Simulation summary

Sn2GeSe3 (space group P-3m1), +3% shear, axes [11-20] and [0001] / RPBE / strain energy per atom: 3.307 meV per atom / shear stress τ: 1.263 GPa
TaW7 (space group C2/m), (001) biaxial strain, ε∥ = -2.25%, ε⊥ = 0 / PET-MAD-S 1.6 (machine-learned potential) / strain energy per atom: 27.57 meV per atom / average of the two in-plane principal stresses (tension taken as positive): -12.83 GPa
W6Mo (space group R-3), biaxially strained by +4.5% in the (0001) plane / DFT (r2SCAN) / strain energy per atom: 105.2 meV per atom / average of the two in-plane principal stresses (tension taken as positive): 22.26 GPa
In2GaPAs2 (space group Cm), biaxially strained by -2% in the (001) plane / DFT-LDA / strain energy per atom: 7.282 meV per atom / average of the two in-plane principal stresses (tension taken as positive): -2.407 GPa
Cs2PtI6 (cesium platinum iodide) (space group Fm-3m), (111) biaxial strain, ε∥ = +2.4%, ε⊥ = 0 / SevenNet-0 (machine-learned potential) / strain energy per atom: 2.657 meV per atom / average of the two in-plane principal stresses (tension taken as positive): 0.392 GPa
tetragonal germanium dioxide, [001] axis strained by -4.5%, remaining dimensions unchanged / rigid-ion Morse (force field) / strain energy per atom: 38.43 meV per atom / uniaxial normal stress (compression negative): -30.71 GPa
NbSiC2 (space group P3m1), biaxially strained by +1% in the (0001) plane / PET-MAD-S 1.6 (machine-learned potential) / strain energy per atom: 2.472 meV per atom / average of the two in-plane principal stresses (tension taken as positive): 3.302 GPa
ordered Cd0.4Zn0.6S0.6Se0.4 (space group R3m), biaxially strained by +1.6% in the (0001) plane / Stillinger-Weber (force field) / strain energy per atom: 5.088 meV per atom / average of the two in-plane principal stresses (tension taken as positive): 2.198 GPa
CaMg2Sb2 (space group P-3m1), biaxially strained by +1.2% in the (10-10) plane / DFT (PBE) / strain energy per atom: 1.924 meV per atom / average of the two in-plane principal stresses (tension taken as positive): 0.892 GPa
h-boron nitride (space group P6_3/mmc), +3% strain applied along the [11-20] axis / GFN1-xTB (tight binding) / strain energy per atom: 18.96 meV per atom / uniaxial normal stress (compression negative): 21.71 GPa
ZrN (zirconium nitride) (space group P6_3/mmc), +1% strain applied along the [0001] axis / SevenNet-l3i5 (machine-learned potential) / strain energy per atom: 1.465 meV per atom / uniaxial normal stress (compression negative): 3.822 GPa
RhPt2Pd2Au3 (space group P2/m), (001) biaxial strain, ε∥ = -3%, ε⊥ = 0 / DFT (PBE) / strain energy per atom: 41.65 meV per atom / average of the two in-plane principal stresses (tension taken as positive): -15.10 GPa
ZnO (space group F-43m), +1% biaxial strain in the (111) plane / Tersoff (force field) / strain energy per atom: 1.620 meV per atom / average of the two in-plane principal stresses (tension taken as positive): 2.204 GPa
Pd5AlI2, isolated sheet, uniaxial strain εyy = -1.5%, y in-plane and ⊥ shortest lattice vector / MACE-MPA-0 (machine-learned potential) / strain energy per atom: 1.023 meV per atom / in-plane uniaxial stress (+ tensile, − compressive): -1.023 N/m
ordered Mg0.375Zn0.625O (space group Pm), biaxially strained by -1% in the (001) plane / DFT (PBE) / strain energy per atom: 1.154 meV per atom / average of the two in-plane principal stresses (tension taken as positive): -1.445 GPa
V3CrO8 (space group Cmmm), +1% biaxial strain in the (001) plane / MACE-MPA-0 (machine-learned potential) / strain energy per atom: 1.007 meV per atom / average of the two in-plane principal stresses (tension taken as positive): 1.508 GPa
La2PtAu (space group Amm2), +3.6% shear, axes [010] and [100] / PET-MAD-S 1.6 (machine-learned potential) / strain energy per atom: 2.959 meV per atom / shear stress τ: 0.945 GPa
Hg3S2Te (space group C2), biaxially strained by +3.6% in the (100) plane / PBE+D3 / strain energy per atom: 8.173 meV per atom / average of the two in-plane principal stresses (tension taken as positive): 1.058 GPa
ordered PtSn0.5Si0.5 (space group Pmn2_1), (001) biaxial strain, ε∥ = +2%, ε⊥ = 0 / PET-OMAD-S (machine-learned potential) / strain energy per atom: 13.69 meV per atom / average of the two in-plane principal stresses (tension taken as positive): 6.127 GPa
BiSb5Te6 (space group P3m1), +1.6% biaxial strain in the (0001) plane / PET-OMAD-S+D3(BJ) (machine-learned potential) / strain energy per atom: 1.827 meV per atom / average of the two in-plane principal stresses (tension taken as positive): 0.595 GPa
MoCrO4 (space group Cmm2), +1% uniaxial strain along [100] / MACE-MPA-0 (machine-learned potential) (remark: doubtful: it relaxed to a cell whose proportions differ from the given one's by over 8%) / strain energy per atom: 1.383 meV per atom / uniaxial normal stress (compression negative): 3.972 GPa
SiSn (space group Cm), +1.5% shear strain between [100] and [010] / PW91 / strain energy per atom: 0.554 meV per atom / shear stress τ: 0.441 GPa
ordered PbSn2S0.5Se2.5 (space group Cm), [001] axis strained by -1.5%, remaining dimensions unchanged / MACE-MPA-0 (machine-learned potential) / strain energy per atom: 1.430 meV per atom / uniaxial normal stress (compression negative): -1.113 GPa
BaCaTi2O6 (space group P4/mmm), +1.5% biaxial strain in the (001) plane / PET-MAD-S 1.6 (machine-learned potential) / strain energy per atom: 6.023 meV per atom / average of the two in-plane principal stresses (tension taken as positive): 5.162 GPa